{"formula": "BiAsO3", "sg": "P2_1/c", "xc": "DFT (r2SCAN)", "G-modulus [GPa]": 23, "tensile modulus [GPa]": 55}
{"formula": "Ba4Ti4Ge5O22", "sg": "C2/m", "xc": "hybrid DFT (HSE06)", "total magnetic moment per atom [Bohr magnetons per atom]": 0.00}
{"formula": "(0001)-oriented Ir6InSn2B3 surface", "sg": "P-62m", "case": "slab: large", "xc": "DFT (r2SCAN)", "adsorption energy E_ads of H at the r2SCAN level [eV]": -0.35, "adsorption energy E_ads of S at the r2SCAN level [eV]": -1.06, "difference in adsorption energies (H minus S) at the r²SCAN level [eV]": 0.71}
{"formula": "MgB2N2", "sg": "R-3m", "xc": "DFT (r2SCAN)", "calculated density [g/cm³]": 3.41, "decomposition energy (negative if stable) [meV atom⁻¹]": 404, "cohesive energy (E_coh) [eV atom⁻¹]": 5.42}
{"formula": "La3NdNi4", "sg": "P3m1", "xc": "DFT (r2SCAN)", "remark": "4f moments left out", "total magnetic moment per atom [Bohr magnetons per atom]": 0.01}
{"formula": "LiMn2(PO4)2·2H2O", "sg": "P1", "xc": "r2SCAN+U", "largest atom-resolved magnetic moment [μ_B]": 4.24, "magnetization [T]": 0.00, "energy by which FM order is favored over the best competing order [meV per magnetic atom]": -7}
{"formula": "NaSi2N3", "sg": "Imm2", "xc": "r2SCAN+rVV10", "formation enthalpy [eV atom⁻¹]": -1.17}
{"formula": "LiMg2AlV4O8", "sg": "I-42d", "xc": "r2SCAN+U", "calculated density [g/cm³]": 4.54, "decomposition energy (negative if stable) [meV atom⁻¹]": 32}
{"formula": "CaMg7O8", "sg": "Fmmm", "xc": "hybrid DFT (HSE06)", "formation enthalpy [eV atom⁻¹]": -2.77}
{"formula": "PbPrO", "sg": "P4/nmm", "xc": "DFT (r2SCAN)", "G-modulus [GPa]": 28, "tensile modulus [GPa]": 72}
{"formula": "AgCdAsS3", "sg": "P4322", "case": "(001) surface", "xc": "DFT (r2SCAN)", "ionisation energy [eV]": 5.14}
{"formula": "(001)-oriented Ni6SnSb surface", "sg": "Pmm2", "case": "spin-unpolarized", "xc": "DFT (r2SCAN)", "surface energy γ [J m-2]": 1.28}